## clean Cu(111), reaction HfI4 → HfI3* + I* at a full inhibitor layer of pyridine (bound by pyridine → C5H4N* + ½ H2; 4.7 per nm²), 1.48 nm² cell
r2SCAN+rVV10 results
remark: the inhibitors move aside, over an unknown barrier
partial charge of the reacting Cu atom at the transition state from Bader analysis: 0.06 e
partial charge of the reacting Hf atom at the transition state from Bader analysis: 1.99 e
partial charge of the reacting I atom at the transition state from Bader analysis: -0.40 e